Calculated properties

MgGeSn2N4 (I-4) was studied in PET-MAD-S 1.6 (machine-learned potential), where its formation energy equals -0.07 eV/atom.
Within GW (G0W0@PBE), Sn3GeO4 (Cm, monoclinic) (remark: doubtful: the cell's symmetry or starting geometry may have kept it from a lower structure) is found to have a calculated smallest direct gap of 2.153 eV.
NbCo6Ge6 (P6/mmm, hexagonal) was studied in DFT-LDA, where its density of states within about 0.4 eV of the Fermi level equals 0.785 states/eV per atom.
Within r2SCAN meta-GGA, CuAuBr2 (R-3m, rhombohedral) is found to have a calculated band gap of 0.00 eV.